formula & space group & method & result \\
\hline
YRbSe$_{2}$ & No. 194 & r2SCAN+rVV10 & formation energy per atom -2.0 eV/atom \\
NpScS$_{3}$ & No. 63 & HSE06 hybrid DFT & calculated E$_{g}$ 0.6 eV \\
IrRhSrB$_{2}$ & No. 119 & r2SCAN meta-GGA & closest Ir–B contact distance 2.11 Å; closest Rh–B contact distance 2.11 Å; closest Sr–Rh contact distance 3.29 Å \\
PdCaSr$_{2}$ & No. 62 & r2SCAN meta-GGA & B$_{0}$ 23 GPa \\